Calculated properties

| compound | symmetry | system | functional | remark | result |
|---|---|---|---|---|---|
| ZnInGaO4 | R3m | Y on Zn's site, ordered model, charge +1, no free-carrier scattering, averaged over directions | r²SCAN + T-matrix and Boltzmann transport | this method missed its lab check on dopants that give free carriers; the defect's scattering is probably a little low; the real, disordered material conducts heat much less well | phonon thermal conductivity at room temperature and a defect density of 1 × 10¹⁷ cm⁻³ 24.8 W/m-K; κ$_{L}$ at room temperature with 1 × 10¹⁸ defects/cm³ 24.7 W/m-K; κ$_{L}$ at room temperature with 1 × 10¹⁹ defects/cm³ 24.0 W/m-K; κ$_{latt}$(300 K) at a defect concentration of 1×10²⁰ cm⁻³ 20.3 W/m-K; κ$_{L}$ at room temperature with 1 × 10²¹ defects/cm³ 12.0 W/m-K |
| gas-phase silylation reaction YCl$_{3}$ + SiH$_{4}$ → Y(SiH$_{3}$)Cl$_{2}$ + HCl | - | - | ωB97M-V//ωB97X-D3(BJ) | not checked against measurements | H(products) − H(reactants) at 298 K 230.0 kJ mol⁻¹; reaction Gibbs free energy (T = 100 °C, p = 1 bar) 218.9 kJ mol⁻¹; reaction Gibbs free energy (T = 200 °C, p = 1 bar) 216.0 kJ mol⁻¹; reaction Gibbs free energy (T = 300 °C, p = 1 bar) 213.0 kJ mol⁻¹; reaction Gibbs free energy (T = 400 °C, p = 1 bar) 210.0 kJ mol⁻¹ |
| h-BN-like layered hexagonal GaN (layers held flat) | - | in-plane cell vectors of the wurtzite phase's (0001) plane scaled by 0% biaxial strain | PBEsol | not checked against measurements | cell parameter a 3.183 Å; cell length c 5.069 Å |
| amorphous Si3N4 with 4.3 NH2 and 4.3 NH per nm² | - | etch step (*N)3Si(NH2) + HF(g) → (*N)2SiF(NH2) + *NH (HF breaking the Si-N back bond), at the Si that starts bonded to N at 1.73, N at 1.73, N at 1.79 and N at 1.79 Å, whose 1.79 Å bond breaks, 1.16 nm² cell | r²SCAN+rVV10 | this method missed its lab check on barriers; its edge-sharing tetrahedra may be unusually reactive; one patch of a glass that a learned potential made; one site of one small amorphous model; the surface is metastable, as it has a lower form | ΔE‡ relative to the adsorbed reactants 0.64 eV; saddle-point energy relative to the separated-reactant asymptote -0.12 eV; backward barrier 1.70 eV |
| P42/nmc tetragonal HfO$_{2}$, B on 6.25% of cation sites, compensating O vacancies on 1.56% of O sites | - | 0 GPa, Hf$_{30}$B$_{2}$O$_{63}$ quasirandom supercell, single configuration | HSE06 on r²SCAN+rVV10 geometries | not checked against measurements; the tetragonal cell is distorted, and is tetragonal only on average | calculated energy gap (counting any defect levels) 5.87 eV |
| fluorinated α-Al2O3(0001), with 15.3 bridging F per nm² | - | recoil ejection of AlF from the surface, kick along the outward normal to the group AlF as a whole with ligands that it shared with its neighbours, which has 3 Al-O, 2 Al-F and 1 F-Al bonds to the surface and whose Al lies 0.84 Å below the highest atom, 1.37 nm² cell at 0 K | r²SCAN molecular dynamics | not checked against measurements; may be off, as the trajectory didn't conserve energy well | estimated final outward KE of escaped AlF$_{3}$ following a recoil of 7.416 eV 0.29 eV |
| third transition state in the aqueous cleavage of the Si-O bond of Si(OH)3-OSn(OH)3 (a cluster model of a silicate of Sn) by F⁻ | - | 3 further explicit waters, etchant at 1 mol/L, associative path; at this point: Si-O breaks | ωB97M-V/SMD//B3LYP-D4 | - | Si(central)–O(leaving) Wiberg index 0.23; partial charge on the central Si from IAO population analysis 1.93 e; leaving-oxygen IAO charge -0.85 e |
| V_O+2H complex in a-InZnO (In:Zn = 1:5) | - | averaged over sites | HSE06 (relaxed in HSE06) + transition-state theory with r²SCAN prefactors | a learned potential made the glass; not checked against measurements; a larger cell would probably lower r2SCAN's barrier at most sites | common logarithm of the lowest-barrier rate per second for one of two metal-bound H moving to form a hydroxyl, the other H staying on metal, q = 0, 100 °C -0.9; common logarithm of the lowest-barrier rate per second for one of two metal-bound H moving to form a hydroxyl, the other H staying on metal, q = 0, 250 °C 3.2; common logarithm of the lowest-barrier rate per second for one of two metal-bound H moving to form a hydroxyl, the other H staying on metal, q = 0, 400 °C 5.5 |
| gaseous Ta(NtBu)(OH)3⁻ | - | doublet, anion of: (tert-butylimido)trihydroxotantalum | ωB97X-D3(BJ) | the ion is at best metastable | lowest Hirshfeld spin on a single OH ligand 0.03; highest Hirshfeld spin population of any OH ligand 0.08 |
| Rh(acac)(CO)* → Rh(CO)* + acac* on Rh(211) | - | acac: acetylacetonate | RPBE//rev-vdW-DF2 | this method puts whole depositions too far uphill | reaction energy relative to isolated adsorbed species, without coadsorbate interactions -0.19 eV |
| tetragonal (P42/nmc) Hf0.5Zr0.5O2 with Gd on 6.25% of the cation sites, Ga on 6.25% of the cation sites and compensating vacancies on 3.12% of the O sites | - | stress-free, one quasi-random Hf14Zr14Gd2Ga2O62 cell | HSE06 on r²SCAN+rVV10 geometries | not checked against measurements; 4f levels left out | calculated energy gap (counting any defect levels) 5.63 eV |
| gas-phase dissociative ionization e⁻ + BCl3(NMe3) → BCl2(NMe3) + Cl⁺ + 2 e⁻ | - | - | PBE0-D3(BJ)//ωB97X-D3(BJ) | not checked against measurements | 0 K thermochemical limit for the reaction 17.82 eV |
| clean NiAl(110) | - | Si atom (bonded to F and 3 C) of intact adsorbed SiMe3F, adsorption density 1.08 nm⁻² | r²SCAN ΔSCF on r²SCAN+rVV10 geometries | its lab check passed, but had no case like this; the hole is probably overscreened in this small cell | Si 2p3/2 core-electron binding energy (CEBE) from E$_{F}$ on a scale anchored to one measured line 102.21 eV |
| hydroxylated α-quartz SiO$_{2}$(0001) (9.7 geminal silanols/nm²) | - | etch step (*O)2SiF2 + HBr(g) → (*O)SiBrF2 + *OH (HBr breaking the Si-O back bond), computational cell spanning 1.44 nm² in the surface plane | r²SCAN+rVV10 | so low a frequency is only rough | lower bound on the imaginary frequency of the transition state 48 1/cm |
| CO* ⟶ C* + O* on NbSi$_{2}$(10$\bar{1}$2) with Si termination | - | - | harmonic transition-state theory on RPBE//rev-vdW-DF2 | the surface itself rearranges | log10(k$_{rev}$/s⁻¹) at 300 °C, per site at unit coverages -4.1 |
| gas-phase unimolecular decomposition of the CH$_{2}$Cl cation to CHCl + H⁺ | - | - | ωB97M-V//ωB97X-D3(BJ) | not checked against measurements; a ground state's spin is unsure | ΔE of dissociation at 0 K 9.08 eV |
| diamond cubic Si | Fd$\bar{3}$m | divacancy (V2) (V$_\text{Si}$–V$_\text{Si}$), spin state with total moment 1 μB for defect charge +1 and 0 μB for defect charge 0 | HISS | may be a broken-symmetry spin state; such barriers missed their lab check, and real ones can be far lower | E$_{b}$,p (classical, CC diagram, q = 0 before capture) 1.00 eV; Marcus activation energy for hole capture by the defect in charge state 0 0.03 eV |
| cubic magnesium oxide (MgO) | Fm$\bar{3}$m | tensile axis ∥ [100], all other σ$_{ij}$ = 0 | r2SCAN | past the first instability in r2SCAN | lateral strain normal to both the tensile axis and [010] at 12.5% elongation -2.2 %; lateral strain normal to both the tensile axis and [010] at 15% elongation -2.5 %; lateral strain normal to both the tensile axis and [010] at 17.5% elongation -2.8 %; lateral strain normal to both the tensile axis and [010] at 20% elongation -3.1 %; lateral strain normal to both the tensile axis and [010] at 22.5% elongation -3.4 % |
| 3C-SiC | F-43m | Hf on C's site | G0W0@r²SCAN + r²SCAN relaxation energies | spin-orbit coupling matters here, and is left out; less sure for a partly filled d or f shell; a charge may not be stable; not converged with the cell's size; not checked against measurements | double donor level (2+/+) above E$_{v}$ 1.63 eV; donor level (+/0) above E$_{v}$ 1.94 eV |
| hydroxylated ($\bar{1}$11) face of monoclinic-phase HfO$_{2}$ bearing 2.3 terminal and 2.3 bridging OH groups per square nanometer | - | surface O atom (bonded to 3 Hf, and to Hf of the adsorbate; 2.1 Å below the adsorbate-free surface's top heavy atom) beside the adsorbed product of the step O-H* + (O)2Hf(NMe2)2* → (O)3Hf(NMe2)* + HNMe2 (earlier: Hf(NMe2)4 binds at O-H and loses NMe2 as HNMe2, then the grafted group loses NMe2 as HNMe2 to another O-H), adsorption density 0.76 nm⁻² | PBEsol ΔSCF on r²SCAN+rVV10 geometries | its lab check passed, but had no case like this; the product may have lower forms | binding energy E$_{b}$ of the oxygen 1s level with respect to the vacuum level of the surface without adsorbates (calibrated to one measured line) 534.90 eV; O 1s core-level shift with respect to the substrate line -0.45 eV |
| single K atom inserted into an amorphous SiCN:H network with 21 at.% H | - | midgap Fermi level | HSE06 on r²SCAN geometries | not checked against measurements; the glass is a bond-switching model; the guest binds to a flaw of the glass in some cells | equilibrium charge state 1 e |
| amorphous 3:1:1 indium-gallium-zinc oxide | - | O atom (bonded to 1 Ga and 2 Zn at 1.79 to 1.94 Å) (the lower in coupling of 2 such), quenched, defect-free, sample ID 4 | LAK on r²SCAN geometries | such values missed their lab check; a learned potential made the glass | ¹⁷O quadrupolar coupling constant C_Q 4.20 MHz |
| reaction MoBr(CO)(g) + e⁻ → Mo(CO)⁺(g) + Br⁻(g) + e⁻ | - | - | r²SCAN-D4//ωB97X-D3(BJ) | not checked against measurements | 0 K thermochemical limit for the reaction 7.53 eV |
| Ti$_{3}$AlC(001)/a-HfO$_{2}$/Ti$_{3}$AlC(001) stack | - | model's 4 Al atoms bonded to eight Ti and one Hf in the electrode in a stack | PBEsol on r²SCAN geometries | atoms' shifts narrowly missed their lab check; one small model of the interface; the stack's own moments are left out; the frozen core made Al's shifts 12% off in test molecules | initial-state ⟨ΔE$_{B}$⟩ of Al 2p referenced to the mean line inside the electrode -0.27 eV; lowest Al 2p binding energy shift in the initial-state approximation, relative to the average binding energy in the electrode interior -0.41 eV; maximum initial-state contribution to the Al 2p binding-energy shift, measured from the mean line inside the electrode -0.12 eV |